Computed values

formula	space group	method	mean atomic volume [A^3/atom]
K₃Ac₃ZrS₈	R3̄m	r²SCAN+rVV10	30.9